I dissociation step SiI<sub>2</sub>N(C(CH<sub>3</sub>)(NCH(CH<sub>3</sub>)<sub>2</sub>))(CH(CH<sub>3</sub>)<sub>2</sub>)(ad) → SiIN(C(CH<sub>3</sub>)(NCH(CH<sub>3</sub>)<sub>2</sub>))(CH(CH<sub>3</sub>)<sub>2</sub>)(ad) + I(ad) on the Co/Si-terminated CoSi(100) slab / rev-vdW-DF2 (remark: close to its periodic image, so may depend on the cell's size) / d<sub>TS</sub>(Si-I), breaking bond 3.88 Å / imaginary frequency of the transition state (magnitude, rigid slab) 27 cm^-1 / q<sub>ads</sub>(TS), net Bader charge -0.34 e / zero-point vibrational energy correction to the forward reaction barrier -0.01 eV